[r2SCAN] ordered CuIn₀.₅Ga₀.₅S₂ (space group I4̄2m): mean atomic volume = 19.8 Å³ per atom